[rev-vdW-DF2//r2SCAN+rVV10] HF on the Si(100)-(2×1):F surface, one F on every dimer atom, associative (non-dissociative) adsorption at 0.85 nm⁻² (remark: not checked against measurements): adsorption energy (negative if bound) = -0.34 eV
[binary-encounter-Bethe (BEB) theory on Hartree-Fock orbitals with an ωB97M-V threshold] gaseous COF2, name: carbonyl fluoride (remark: not checked against measurements): electron-impact ionization rate coefficient (Maxwellian electrons, kT = 2 eV) = 1e-17 m³/s, electron-impact ionization rate coefficient (Maxwellian electrons, kT = 3 eV) = 1.6e-16 m³/s, electron-impact ionization rate coefficient (Maxwellian electrons, kT = 5 eV) = 1.9e-15 m³/s, electron-impact ionization rate coefficient (Maxwellian electrons, kT = 10 eV) = 1.6e-14 m³/s
[r2SCAN+rVV10] amorphous SiO2 surface with 4.1 OH groups per nm², band of the O-H stretch of weakly hydrogen-bonded OH bonded to Si (one mode per cell) at the reacting site after the step O-H* + SiMe3Cl → O-SiMe2Cl* + CH4, cell area 1.5 nm² (remark: such values missed their lab check in r2SCAN+rVV10; one small patch, and a learned potential made the glass; the product may have lower forms; rough for a hydrogen-bonded group): anharmonic wavenumber (Morse estimate) = 3358 cm-1
[DFT (r2SCAN)] 4H-CSi (P63mc), Na diffusing interstitially, path: the lowest for long-range travel within one plane, charge +1 (remark: not checked against measurements): migration barrier at a hydrostatic volume change of -1.5% = 2.896 eV, migration barrier at a hydrostatic volume change of +1.5% = 2.756 eV, migration barrier at -2% biaxial strain in the (001) plane = 2.575 eV, migration barrier at +2% biaxial strain in the (001) plane = 3.014 eV, migration barrier at -1% strain under uniaxial stress along [100] in the most favourable orientation = 2.767 eV, migration barrier at +1% strain under uniaxial stress along [100] in the most favourable orientation = 2.853 eV
[scalar-relativistic MP2] single gas-phase pair of neutral Li and K atoms, lowest-energy state found, with respect to the isolated atoms (remark: not checked against measurements): interaction energy (1.2 Å apart) = 12.61 eV, interaction energy (1.3 Å apart) = 8.817 eV, interaction energy (1.4 Å apart) = 6.287 eV, interaction energy (1.5 Å apart) = 4.590 eV, interaction energy (1.6 Å apart) = 3.432 eV, interaction energy (1.8 Å apart) = 2.024 eV
[r2SCAN on HSE06 geometries] rutile O2Sn (P42/mnm), V_Sn defect, charge -2, spin 1, about Ci symmetry, nucleus: Sn with 6 O at 1.93 to 2.12 Å, 2.1 Å from the atom with the most spin, mean of 2 alike (remark: this charge is never the stable one; the isotropic part lacks core polarization): isotropic ¹¹⁹Sn hyperfine coupling a = 89.5 MHz, axial ¹¹⁹Sn hyperfine coupling b (A∥ = a + 2b) = 3.14 MHz
[r2SCAN with semicore states] a-In-Zn-O (cation ratio In:Zn = 1:1), Zn atom (bonded to 4 O at 1.93 to 2.08 Å), defect-free quenched configuration #2 (remark: such values missed their lab check; a learned potential made the glass): quadrupole coupling C_Q of ⁶⁷Zn = -16.4 MHz
[ωB97M-V//ωB97X-D3(BJ)] gaseous BBr3(thf), name: tribromo(tetrahydrofuran)boron (remark: not checked against measurements): vertical ionization energy = 9.35 eV, adiabatic ionization energy = 8.86 eV, adiabatic electron affinity (the anion is in loosely held pieces) = 0.25 eV, anion vertical detachment energy (the anion is in loosely held pieces) = 1.97 eV